Calculated properties

At the PBEsol level, CsRb2K2H5 (C2/m) shows a ⟨d⟩ from the Rb site to its 5 NNs of 2.926 Å. According to HSE06, RbH2PO3S (Cm) has a ⟨d⟩ from the Rb site to its 5 NNs of 3.134 Å.